HfAgGe2 in P4/nmm, No. 129, Sn at the Ge position (next to 4 Ge and 4 Hf), substitution level 1/16 by BEEF-vdW (remark: doubtful: it includes the strain energy of another functional's geometry) => energy of substitution 0.4 eV
Zr4CuSe4S4 in F-43m by DFT (PBEsol) => ν_H 0.303, longitudinal sound speed in the polycrystalline material 4.616 km/s, transverse elastic wave velocity in the polycrystal 2.455 km/s, Debye temperature derived from elastic moduli 293.3 K
BaInTaO5, thin (110)-oriented layer, thickness ≈ 11 Å, indices referred to the ordered cell by r2SCAN meta-GGA => electron affinity 2.5 eV
GeSiC in P1, No. 1, neutral Si on the Ge site (site 4 of 4), 48 atoms/cell by r2SCAN meta-GGA => electronic DOS in a window of about ±0.4 eV centered on the Fermi energy 0.138 states/eV per atom
Os2SiGe in P21 by DFT (PBEsol) => bulk modulus B 219 GPa
(100)-oriented In2GaP2Sb surface in I-4m2, No. 119, 6.3 Å thick film by r2SCAN+rVV10 => surface energy per unit area 0.7 J/m²
Ni4GeSi in P4mm, No. 99, neutral Ni vacancy defect (5-fold site), 24-atom supercell, referenced to the pure elements by DFT (PBEsol) => E_f 1.0 eV
elpasolite-type K2LiFeF6 by PBEsol+U => maximum atom-resolved spin moment 4.267 μ_B
Si in Ia-3, No. 206, substitutional Ni, substitution level 1/64 by r2SCAN meta-GGA => energy of substitution 0.6 eV
MgMn2Cl6 in C2/m, No. 12, neutral Cl vacancy defect (next to 3 Mn), 36 atoms/cell by HSE06 hybrid DFT (remark: not the ground state) => calculated largest energy gap near the Fermi level 2.295 eV, calculated energy of the lowest unoccupied state relative to the highest occupied state 2.136 eV, net spin magnetization integrated over the cell 39 μ_B, maximum atom-resolved spin moment 4.615 μ_B
Zr6SiSb2 in P-62m, (10-10) surface, 13.0 Å film by r2SCAN meta-GGA => surface energy per unit area 1.5 J/m²
Rb5CuBiSb in R3m, No. 160 by HSE06 hybrid DFT => Voigt–Reuss–Hill shear modulus 4.72 GPa, VRH-averaged elastic modulus E 12.65 GPa, enthalpy of mixing ΔH_mix from the R-3m end members Rb5CuSb2 and Rb5CuBi2 0.044 meV/atom, ν_H 0.340, longitudinal sound speed in the polycrystalline material 2.179 km/s, transverse elastic wave velocity in the polycrystal 1.073 km/s
K2MnI5 in I4mm, (100) surface, 8.3 Å film by HSE06 hybrid DFT => E_vac − E_VBM 6.6 eV
LaCuCoP2 in I-4m2, (100) surface, 5.9 Å film by HSE06 hybrid DFT => total magnetic moment per atom 0.2 μB per atom
GaAl2N3 in P31m, No. 157 by r2SCAN meta-GGA => ΔH_f -1.4 eV per atom
CaY2HfAs4 in P2/m, No. 10, neutral Y vacancy defect (site 1 of 2), 32 atoms/cell by MS-B86bl => electronic DOS in a window of about ±0.4 eV centered on the Fermi energy 0.292 states/eV per atom